Computed values

ωB97X-D3(BJ) gives the bimolecular gas-phase abstraction step Br + SiH$_3$N(CH$_3$)$_2$ → SiH$_2$N(CH$_3$)$_2$ + HBr a r(Br–H) for the bond formed in the second product of 1.42 Å, a Mayer's bond order for the new bromine-hydrogen bond in the second-listed product of 0.99 and a Hirshfeld charge on Br in the second product of -0.10 e. ωB97X-D3(BJ) predicts that the transition state of the gas-phase oxidative addition IrCp(CO) + HBr → IrHCpBr(CO) (along the triplet reaction coordinate) has a bond-breaking Br···H distance of 1.80 Å, a Mayer bond index of the breaking Br···H bond of 0.39, a bond-forming Ir···Br distance of 3.19 Å, a Mayer bond index for the forming Ir-Br bond of 0.23, a bond-forming Ir···H distance of 1.69 Å and a Mayer bond index for the forming Ir-H bond of 0.56. ωB97X-D3(BJ) predicts that the oxidative addition RhCl(PF3)(g) + HBr(g) → RhHBrCl(PF3)(g) has a r(Br···H) in the product (cleaved bond) of 2.92 Å, a Mayer bond order between the formerly bonded Br and H atoms in the product of 0.00, a d(Rh–Br) of the new bond in the product of 2.40 Å, a Mayer bond index for the Rh-Br bond formed in the product of 0.92, a d(Rh–H) of the new bond in the product of 1.50 Å and a Mayer bond index for the Rh-H bond formed in the product of 0.91. ωB97X-D3(BJ) predicts that the Pt(CH$_3$)$_2$···HBr precursor complex on the gas-phase oxidative-addition pathway to PtH(CH$_3$)$_2$Br (singlet state) has a Br–H separation for the bond that undergoes scission in the reaction of 1.43 Å, a Mayer bond order of the reaction's scissile Br–H bond of 0.95, a Pt-Br bond distance (bond that forms during the reaction) of 2.58 Å, a MBO of the Pt–Br bond that forms in the reaction of 0.36, a Pt-H bond distance (bond that forms during the reaction) of 3.18 Å and a MBO of the Pt–H bond that forms in the reaction of 0.00. ωB97X-D3(BJ) gives the reactant complex of the gas-phase oxidative addition Rh(C2H4)(acac) + HBr → RhH(C2H4)(acac)Br (singlet; acac: acetylacetonate) a Br–H separation for the bond that undergoes scission in the reaction of 1.43 Å, a Mayer bond order of the reaction's scissile Br–H bond of 0.94, a Rh-Br bond distance (bond that forms during the reaction) of 2.48 Å, a MBO of the Rh–Br bond that forms in the reaction of 0.45, a Rh-H bond distance (bond that forms during the reaction) of 2.90 Å and a MBO of the Rh–H bond that forms in the reaction of 0.00.